Simulation summary

We ran r2SCAN, with a core hole on the neodymium gold arsenide NdAuAs2 in No. 62 (element: Au) and found that its average Au 4f7/2 binding energy (core-hole method) is 84.30 eV and its span of 4f7/2 XPS binding energies over all gold sites is 0.00 eV.